compound, symmetry, method, number of electrons in occupied 5d states per Hf atom, mean energy of the filled hafnium 5d states measured from the Fermi level [eV], number of electrons in occupied 3d states per Ti atom, mean energy of the filled titanium 3d states measured from the Fermi level [eV], number of electrons in occupied 4d states per Ru atom, mean energy of the filled ruthenium 4d states measured from the Fermi level [eV]
HfTiRuRh, "F-43m, #216", r²SCAN, 2.9, -3.49, 2.7, -2.79, 7.4, -3.13